DFT results

initially bare Si(100), with buckled dimers (p(2×2)), then modified (added HCl: 1.7 per nm²), recoil ejection of H from the surface, kick along the outward normal to the H atom, which has 1 H-Si bond to the surface and lies 0.51 Å below the highest atom, 1.18 nm² cell at 0 K, one trajectory after a recoil of 3.706 eV
functional: r2SCAN molecular dynamics
maximum restoring force F_max on H: 2.93 eV/Å
height gained by the hydrogen atom at the force maximum: 0.53 angstrom
angle between the flight direction and the surface normal as the H comes clear: 27 deg
kinetic energy of H parallel to the surface at the moment of escape: 0.05 eV
slab kinetic energy at the moment of H escape: 0.03 eV
maximum atomic displacement in the slab as the H atom clears the surface: 0.07 angstrom